First-principles data

B2 RuNb
functional: DFT (PBE)
density of states within about 0.2 eV of the Fermi energy: 1.594 states/eV per atom
average electron speed at the Fermi level: 3.079 10⁵ m/s

MnCrAs2 (P-3m1)
functional: SevenNet-l3i5 (machine-learned potential)
minimum optical phonon frequency ω_min at the Γ point (imaginary modes negative): 118.0 1/cm